Simulation summary

## TaZrS4 (P2/m, #10)
LDA results
density of states within about 0.2 eV of the Fermi level: 0.346 states/eV per atom

## vanadium (Im-3m, #229), (110) face, d_slab = 6.4 Å
PBE results
mean distance to the nearest neighbour: 2.528 Å
distance between the film's outermost nuclei: 4.072 Å
shortest distance between two atoms: 2.528 Å

## Ni2AuAg (C2/m, #12), (010) face, d_slab = 6.9 Å
PBE results
net magnetic moment: 0.3 μB per atom

## Nb2W2CN3 (Pm), neutral N vacancy (site 3 of 3), 24-atom cell, from the pure elements
PBEsol results
formation energy: 3.4 eV

## ordered In0.5Ga0.5P0.75As0.25 (R3m, #160), substitutional Pb on the In site (PbIn) (next to 4 P), 1 out of 8
PBEsol results
lattice constant a: 4.059 Å
lattice constant c: 39.92 Å
mean distance from the doped site to its 4 nearest neighbours: 2.631 Å
change in volume per atom: 1.595 %

## Cd3HgSTe3 (R3m)
PBEsol results
remark: doubtful: the gap is so narrow that the bands may be inverted
hole mass (harmonic mean over directions): 0.076 m_e

## diamond cubic silicon, (001) face, H-terminated 13.7 Å slab
HSE06@PBE results
ionization potential: 5.3 eV

## cryolite-type Na3ScCl6, (010) face, d_slab = 14.4 Å
r²SCAN results
remark: doubtful: it includes the strain energy of another functional's geometry
surface energy: 0.3 J/m²

## B2 ZrRu, neutral Ru-on-Zr antisite defect (RuZr), 32-atom supercell, Zr-rich conditions
PBE results
formation energy: 4.0 eV

## hafnium oxide (Pca21, #29), (100) face, d_slab = 10.4 Å
PET-OMAD-S+D3(BJ) (machine-learned potential) results
surface energy: 2.0 J/m²

## ordered Na0.5Li0.5Ga4 (C2/m, #12)
AM05 results
density of states within about 0.2 eV of the Fermi level: 0.202 states/eV per atom

## γ-Y2Si2O7 (P21/c)
GLLB-SC results
calculated band gap: 9.0 eV

## MoRu (P-6m2, #187), (11-20) face, d_slab = 6.8 Å
PBEsol results
surface energy: 3.0 J/m²

## CsCl-type RuSi (Pm-3m)
LDA results
formation energy: -0.7 eV per atom
experiment: RuSi (phase not stated): formation enthalpy = -67 kJ/mol (298 K)

## PdNb2SeS5, free-standing 2D crystal
PET-OMat-S (machine-learned potential) results
formation energy: -0.8 eV per atom

## alpha-cristobalite silica, substitutional B on the Si site (BSi), 1 out of 8
LDA results
remark: doubtful: it includes the strain energy of another functional's geometry
substitution energy: 4.1 eV